compound, space group, case, method, remark, result
"H-precovered 4H-SiC(0001) surface with bilayer steps, bare only where the reaction needs open sites", -, "reaction Al(CH3)3(g) → Al(CH3)2* + CH3* (dissociative adsorption; Al(CH3)2 goes to the C atom and CH3 to the Si atom) at an atom of a step's edge and a top atom bonded to it (bare C and bare Si), lateral cell area of 2.62 nm²", HSE06-D3(BJ)//r2SCAN+rVV10, not checked against measurements, adsorption energy before reaction (negative if bound) -0.61 eV
monoclinic Ga₂O₃, -, "magnesium–aluminum complex (Mg(Ga)–Al(Ga)), charge 0, spin 1/2, on the Ga site with 6 O at a mean 2.00 Å and the Ga site with 6 O at a mean 2.00 Å, about C1 symmetry, nucleus: O with 2 Ga at 1.81 to 1.82 Å and 1 Mg at 1.97 Å, 2.88 Å from the atom with the most spin", r2SCAN on HSE06 geometries, in a test radical the isotropic part was over 25% off the all-electron value, isotropic ¹⁷O hyperfine coupling a -8.37 MHz; axial ¹⁷O hyperfine coupling b (A∥ = a + 2b) -9.48 MHz
reaction HfCp2Cl* → HfCp2* + Cl* on Si-terminated HfSi(210) (axes b < c < a), -, -, r2SCAN+rVV10//rev-vdW-DF2, this method puts whole depositions too far uphill, reaction energy (each species adsorbed separately) 0.81 eV
single Nb atom on freestanding pristine monolayer HfSe₂ in the 1T phase, -, "adsorbed state, 48-atom supercell of the sheet", HSE06+rVV10 on r2SCAN+rVV10 geometries, -, highest filled level relative to the vacuum (on the atom's side) -5.32 eV; lowest empty level relative to the vacuum (on the atom's side) -4.66 eV
Ge, "Fd-3m, No. 227", "ordered alloy with arsenic at a site fraction x = 1/16 on the germanium sublattice, charge-neutral Ge₁₅As cell with F-43m symmetry, under [111] uniaxial tensile stress, remaining stresses zero", r2SCAN, -, "shortest Ge-As distance (among the unstrained crystal's neighbours, at the highest stress) 2.51 Å; longest Ge-As distance (among the unstrained crystal's neighbours, at the highest stress) 3.11 Å; shortest Ge-Ge distance (among the unstrained crystal's neighbours, at the highest stress) 2.46 Å; longest Ge-Ge distance (among the unstrained crystal's neighbours, at the highest stress) 2.87 Å"
gas-phase reaction Hf(CH3O)(MeCp)2(CH3) + SiH(NH2)3 → HfH(CH3O)(MeCp)(CH3) + Si(NH2)3(cyclo[C(CH3)CHCHCHCH]), -, second reactant: a molecular model of a hydride on nitride; surface modeled: silicon nitride, ωB97M-V//ωB97X-D3(BJ), not checked against measurements, reaction enthalpy at 298 K 162.0 kJ/mol; Gibbs energy of reaction at 100 °C and 1 bar 146.0 kJ/mol; Gibbs energy of reaction at 200 °C and 1 bar 142.3 kJ/mol; Gibbs energy of reaction at 300 °C and 1 bar 138.7 kJ/mol; Gibbs energy of reaction at 400 °C and 1 bar 135.0 kJ/mol
"homogeneous gas-phase step Ir(Me-amd)(CO)₂ + H ⟶ Ir(CH₃NC(CH₂)NCH₃)(CO)₂ + H₂, with Me-amd = N,N'-dimethylacetamidinate", -, "Me-amd: N,N'-dimethylacetamidinate", ωB97M-V//ωB97X-D3(BJ), -, Eckart tunneling factor at the highest transition state (100 °C) 5; Eckart tunneling factor at the highest transition state (200 °C) 2.6; Eckart tunneling factor at the highest transition state (300 °C) 1.9; Eckart tunneling factor at the highest transition state (400 °C) 1.6
initially clean m-ZrO₂(001) with 5.6 HF/nm² adsorbed (rearranged structure), -, A = 1.07 nm² per surface cell, r2SCAN+rVV10, "a rebuilt layer, which a real surface needn't reach", number of broken back bonds in the cell 2
cubic AlLi, "Fd-3m, No. 227", rearranged defect originating from O_Li, r2SCAN, a host atom left its site as it relaxed, relaxation volume (256-site supercell) 5.4 Å³; distance from the defect atom to the nearest Al atom 1.80 Å; distance from the O defect atom to the center of the site where it began 2.31 Å
"zinc-blende ZnS(110), with one H2S for each top Zn, a third of them split into SH and H", -, "surface S atom (bonded to H and Zn, and to O of the adsorbate; donating an H bond to S; 0.2 Å below the adsorbate-free surface's top heavy atom) beside reacted atomic O (turned into OH (with H from the slab, on S)), coverage 0.82 per nm²", PBEsol ΔSCF on r2SCAN+rVV10 geometries, "its lab check passed, but had no case like this; the surface is metastable, as it has a lower form; other products may be lower; less sure, as electrons probably drifted into a level that the hole pulls down", "core-level S 2p3/2 binding energy (from the vacuum level of the adsorbate-free surface, calibrated to one measured line) 169.32 eV; core-level S 2p3/2 binding-energy shift (relative to the substrate's own line) 2.85 eV"
pristine Rh(111) slab, -, "band of the symmetric Rh-O stretch of O bonded to C and three Rh (mixed with the skeletal bend at Rh bonded to O and 9 Rh; one mode per cell) at the reacting site before the step OMe* + H* → MeOH (earlier: MeOH dissociates at a bond to H), A_cell = 1.0 nm²", r2SCAN+rVV10, -, mean length of the stretching bonds 2.133 Å; Cartesian force constant between the bond's two atoms (along the bond) 4.4 eV/Å²; share of the named motion in the band 53 %
interstitial O in amorphous In-Ga-Zn-O with an In:Ga:Zn atomic ratio of 2:1:2, -, "at a site where it rests at charge 0 as a peroxide ion, with O bonded to Ga at 1.97 Å, In at 2.24 Å, and O bonded to Zn at 1.98 Å, Zn at 2.00 Å, Zn at 2.43 Å", HSE06, "a learned potential made the glass; not checked against measurements, and a related check on crystals missed; a single hole may be bound too weakly; one site in one model; includes a lasting rearrangement of the glass", transition level below conduction band (0/-1) 0.39 eV; transition level above valence band (0/-1) 1.84 eV
non-crystalline In-Zn oxide of metal composition In:Zn = 1:5, -, "O atom (bonded to 1 In and 3 Zn; 2.74 Å from the defect) at interstitial H (charge -1; as a hydroxyl; nearest metals Zn at 2.3 Å, Zn at 2.3 Å, Zn at 2.5 Å, Zn at 2.5 Å and In at 2.6 Å)", LAK on r2SCAN geometries, "such values missed their lab check; a learned potential made the glass; it may ionize in a larger cell; metals trap two of the electrons, and in HSE06 such forms are almost never as stable as charge +1; the sign means little, as η is near 1", quadrupole coupling C_Q of ¹⁷O -2.80 MHz
wurtzite GaN, "P6₃mc, No. 186", "zinc–magnesium complex (Zn(Ga)–Mg(Ga)), M_tot = 1 μ_B at q = -1, M_tot = 0 μ_B at q = -2", r2SCAN, the pair isn't bound at some charges; such values missed their lab check, emission width at 0 K (electron capture at charge -1) 0.34 eV; emission width at 0 K (hole capture at charge -2) 0.29 eV
fluorinated bixbyite In₂O₃(111) with 3.4 bridging F per nm², -, "recoil ejection of InF from the surface, E_kick = 12.94 eV away from the surface along its normal, on InF as a whole incl. bridging ligands, single run, 3 In-O, 2 In-F and 2 F-In anchoring bonds, In 1.50 Å below the topmost atom, 1.78 nm² cell, 0 K, fragment tracked as kicked atoms with attached ligands, dissociated ones removed", r2SCAN molecular dynamics, -, rise of the departing fragment (at 139.3 fs) 3.53 Å; rise of the departing fragment (at 178.28 fs) 4.03 Å; rise of the departing fragment (at 226.28 fs) 4.51 Å; rise of the departing fragment (at 289.28 fs) 5.01 Å
SiHCl3 adsorbed on Si-terminated CoSi2(111) precovered with 2.7 Me-amd per nm², -, "1.49 nm² cell, Me-amd: N,N'-dimethylacetamidinate", rev-vdW-DF2, this method missed its lab check on clean surfaces; the layer has a lower arrangement that the search missed, adsorption energy (negative if bound) -0.42 eV
cubic AlP, "F-43m, No. 216", "Mg_Al substitutional defect at a 30° Shockley partial with P core, Burgers vector 1/6⟨112⟩, line along ⟨110⟩, glide plane (111), core structure: glide set, with its core atoms paired along the line, one defect per 15.5 Å of line", dielectric-dependent r2SCAN hybrid on r2SCAN geometries, "the same calculation in r2SCAN missed its lab check in Si; includes the potential of a charged line, which depends on the cell", "binding energy to the dislocation (positive if they attract, charge -1) 0.66 eV"
cubic AlIr, "Pm-3m, No. 221", palladium incorporated on the iridium sublattice, r2SCAN, -, Bader charge of Pd -1.55 e; magnetic moment of Pd 0 μB; relaxation volume 1.7 Å³; shortest Pd-Al distance 2.58 Å; shortest Pd-Ir distance 3.02 Å
N interstitial defect near the interface between SiO₂ and the underlying Si₃N₄, -, "on the amorphous Si₃N₄ side of interface 1 at 3.1 Å, 1 N + 2 Si neighbours in the +1 state and 3 Si in the -3 state", TASK, one site in one model; the glass itself may hold the carrier; the same calculation in HSE06 missed its lab check, transition level above valence band of amorphous Si3N4 (+1/0) 0.32 eV
MoF₆* + SiI₃* → MoF₅* + SiFI₃* on Si-terminated h-MoSi₂(10-11), -, -, rev-vdW-DF2, this method puts whole depositions too far uphill; the surface itself rearranges; an adsorbate has partly split, reaction energy (each species adsorbed separately) 0.06 eV
reaction Ni(dmap)2* → Ni(CH3N(CH3)CH2C(CH3)O)(dmap)* + H* on Al/Ni-terminated NiAl(110) precovered with 1.8 dmap per nm², -, "1.64 nm² cell, dmap: 1-dimethylamino-2-propoxide", rev-vdW-DF2, "this method missed its lab check on clean surfaces' barriers; the barrier may be too high, as the path starts above the reactants' lowest state; the layer rearranges into a higher form than its reference, and a lower one may exist; the search may have missed a lower arrangement of the layer; it binds differently on the clean surface", "energy of the transition state less that on the clean surface, both relative to the gas 1.53 eV"
a free-standing (0001) film of 6 cation layers cut from wurtzite (P63mc) AlN, -, "2×2 cell, with 2 × (OH⁻ added on the positive face and H⁺ added on the negative face) per 33 Å² cell", r2SCAN+rVV10, "not checked against measurements; unsure, as the film's gap is nearly or fully closed in r2SCAN+rVV10; includes the effect of the field from its faces' net charge; the bare film is only metastable", "energy change from the bare film (per pair of charges put on the faces, taking up H2O, negative if favorable) -6.142 eV"
an O vacancy near the interface of SiO2 on Si(001) (model 3), -, "5.7 Å into the amorphous SiO2 from interface 1, total charge 0, reaction: Si-Si + NH3 → Si-NH2 + H-Si", RPBE, "one path at one site in one model; an end point may not be fully relaxed; may include a change elsewhere in the stack; more than one step, with one saddle converged; the path dips below its start; not checked against measurements", forward barrier 1.67 eV
added lanthanum atom in amorphous SiOₓ at x = 1.75, -, "in the 0 charge state, mean over the most stable site of each cell", r2SCAN+rVV10 on r2SCAN geometries, not checked against measurements; the glass is a bond-switching model, solution energy (against bulk La) 0.09 eV; solution energy (against a free La atom) -4.13 eV